First-principles data

Pt2PdSi4 [#166], Au substitutional on Pt, 1 of 8 replaced / r2SCAN+SOC (remark: doubtful: it includes the strain energy of another functional's geometry) / substitution energy 1.81 eV
K4ZnSb2 [#166] / MACE-MPA-0 (machine-learned potential) / shear modulus (Hill average) 5.95 GPa / Young's modulus (Hill average) 15.42 GPa / elastic constant C11 22.30 GPa / elastic constant C12 7.70 GPa / elastic constant C13 6.91 GPa / elastic constant C33 25.66 GPa
zinc metasilicate (ZnSiO3) [#72], Ga substitutional on Si, 1 of 8 replaced / HSE06 / substitution energy 5.99 eV
hafnium triselenide (HfSe3), neutral Se vacancy (4-fold site) in a sheet, simulation box of 32 atoms / r2SCAN / height between the outermost atoms 6.228 Å / mean outward shift of the defect site's first shell of neighbours 0.214 Å / largest shift of a host atom 0.224 Å
In6GaAs6Sb [#8], Te substitutional on As (site 2 of 6), 1 of 18 replaced / PET-MAD-S 1.6 (machine-learned potential) / substitution energy -0.26 eV
Ca5Ge3O [#69], In substitutional on Ge (site 3 of 3), 1 of 12 replaced / r2SCAN / substitution energy 0.53 eV
SrRhAl4Si2 [#123], Ga substitutional on Al, 1 of 16 replaced / r2SCAN / density of states within about 0.4 eV of the Fermi level 0.225 states/eV per atom
TaPt2SSe5 [#8], isolated sheet, 2L / SG4 / density of states within about 0.2 eV of the Fermi level 0.460 states/eV per atom
Sc5CN4 [I4/m] / HISS / density of states within about 0.2 eV of the Fermi level 0.159 states/eV per atom
ZrPt2Si2 [#129], (100) surface, thickness t = 5.8 Å / optPBE-vdW / density of states within about 0.2 eV of the Fermi level 0.643 states/eV per atom
FePd2Ni7 [#10], In substitutional on Pd, 1 of 6 replaced / PBEsol / substitution energy -0.51 eV
indium phosphide (InP), film with its surfaces parallel to the (110) planes, ≈10-Å-thick layer / r2SCAN+rVV10 / ionization potential 5.43 eV
MnFeNi6 [#123], Co substitutional on Ni (next to 2 Fe, 2 Mn and 8 Ni), 1 of 24 replaced / PBEsol / substitution energy 0.21 eV
ZrNiSi [#186], (11-20) surface, thickness t = 4.0 Å / HSE12s (remark: doubtful: it includes the strain energy of another functional's geometry) / surface energy 2.30 J/m²
V2Ni3 [Cmcm] / r2SCAN / volume 11.5 Å³ per atom
AuGeAs2 [I-42d], neutral Au vacancy, 32-atom cell, from the pure elements / PBEsol / formation energy 1.00 eV
Mg2Cd4Zn2PTe7 [Cm], close pair / r2SCAN+D4 (remark: doubtful: the reference from which the result counts may be unsound) / interaction energy of the pair (negative for attraction) -0.202 eV
ordered Ta0.25Nb0.75S2 [#166] / MACE-MPA-0 (machine-learned potential) (remark: doubtful: it includes the strain energy of another functional's geometry) / formation energy -0.99 eV per atom
platinum disulfide (PtS2), Fe substitutional on Pt in a sheet, doped with 8.33% iron / PBEsol / net spin moment of the cell 2 μB / largest spin moment on one atom 1.758 μB
Mg4MnSTe4 [#82] / HISS / net magnetic moment 0.50 μB per atom
RhZnSn [#216] / r2SCAN / lattice constant a 6.075 Å
MgYPt2, (110) film, about 7 Å thick, with In for the outermost Mg / BEEF-vdW / work function 4.10 eV
La2Ir3PtSn4 [#115], neutral Sn vacancy (site 3 of 3), simulation box of 30 atoms / r2SCAN / density of states within about 0.4 eV of the Fermi level 0.611 states/eV per atom
Ba2MgS2I2 [I4/mmm] / PBEsol / bulk modulus 36 GPa
IrIn2O6 [#58] / LDA / density of states within about 0.4 eV of the Fermi level 0.541 states/eV per atom
YbZnPb [#186], (10-10) surface, thickness t = 16.3 Å / r2SCAN+rVV10 (remark: doubtful: it includes the strain energy of another functional's geometry) / surface energy 1.24 J/m²
Hf3SnN2 [#194], neutral N vacancy, vs. pure elements, 36 atoms/cell / r2SCAN (remark: doubtful) / formation energy 3.60 eV
ordered In0.8Ga0.2As [#119] / r2SCAN+D3(BJ)-ATM (remark: doubtful: the gap is so narrow that the bands may be crossed or inverted) / calculated band gap 0.14 eV [measured: In0.8Ga0.2As (alloy, F-43m): band gap 0.51 eV (film, 300 K, direct, epitaxial single crystal on (100) GaAs, n = 1e17 to 1e18 cm-3, electroreflectance)]
SnSTe [#160], Pb substitutional on Sn (3-fold site), 1 of 8 replaced / r2SCAN / substitution energy 0.40 eV
MgAgBi [#216] / r2SCAN+SOC / density of states within about 0.2 eV of the Fermi level 0.164 states/eV per atom / mean Fermi velocity 7.761 10⁵ m/s
ordered MgSiP0.5As1.5 [#1] / HSE06 / lattice constant a 5.841 Å / lattice constant b 5.880 Å / lattice constant c 6.682 Å / density 3.306 g/cm³ / mean distance to the nearest neighbour 2.366 Å / mean distance from Si to its 4 nearest neighbours 2.328 Å
ZrNi2In5 [#12], Co substitutional on Ni, 1 of 8 replaced / PBEsol / density of states within about 0.4 eV of the Fermi level 0.426 states/eV per atom